{"compound": "monoclinic Li2Mn2Hg13O3", "space_group": "C2/m", "method": "r²SCAN", "crystallographic density Dx [g cm⁻³]": 11.32, "energy above the convex hull of competing phases [meV per atom]": 27, "crystal binding energy relative to isolated atoms [eV/atom]": 1.87, "N(EF) [per eV per atom]": 0.29}
{"compound": "hexagonal Na3Ta3O6(BO3)2", "space_group": "P-62m", "method": "r²SCAN", "magnetization M [Bohr magnetons per atom]": 0.0}
{"compound": "orthorhombic LiNiCrO4", "space_group": "Imma", "method": "r2SCAN+U", "mean atomic volume [Å^3/atom]": 10}
{"compound": "Cs2PdBr4", "space_group": "P42/mnm", "method": "r2SCAN+rVV10", "magnetization M [Bohr magnetons per atom]": 0.0}
{"compound": "triclinic TcAsP3", "space_group": "P-1", "method": "HSE", "calculated energy band gap [eV]": 0.8}
{"compound": "Fe3Al", "space_group": "Fm-3m", "method": "r²SCAN", "magnetization M [Bohr magnetons per atom]": 1.9, "measured": "saturation moment per atom = 1.3 μB"}
{"compound": "tetragonal LiFePdF6", "space_group": "P-42_1m", "method": "r2SCAN+U", "mean atomic volume [Å^3/atom]": 12}
{"compound": "KTi2H7", "space_group": "Amm2", "method": "r²SCAN", "calculated direct gap Eg^dir [eV]": 0.40}